Compound  Case  Functional  Remark  Result
In-Ga-Zn oxide (amorphous, 1:4:1 metal atomic ratio)  O atom (bonded to 1 In and 2 Ga; 3.57 Å from the defect) at an O vacancy (charge +2; the missing O was bonded to 1 In and 2 Ga; nearest metals Ga at 2.1 Å, In at 2.1 Å, Ga at 2.6 Å, Ga at 3.0 Å and In at 3.5 Å)  r²SCAN  not checked against measurements; a learned potential made the glass; without the cell's charged background, about 0.2 eV higher per unit of positive charge; with the core hole its sign may differ  initial-state O 1s core-level shift (CLS) from the mean O binding energy in the defect-free film -0.20 eV; initial-state O 1s core-level shift (CLS) from the same atom's binding energy in the pristine structure -0.15 eV
rutile (TiO$_2$)  point defect Co$_\text{Ti}$, charge -2, spin 3/2, about D2h symmetry, nucleus: O with 3 Ti at 1.95 to 1.97 Å, 4.53 Å from the atom with the most spin, mean of 2 alike  HSE  -  ¹⁷O hyperfine coupling (A$_{xx}$ + A$_{yy}$ + A$_{zz}$)/3 -0.18 MHz; anisotropic part b of the ¹⁷O hyperfine interaction (A∥ = a$_{iso}$ + 2b) -0.18 MHz; oxygen-17 quadrupole coupling constant (QCC) 1.59 MHz; asymmetry of the EFG tensor 0.65; Voronoi spin population of the atom 0.002 electrons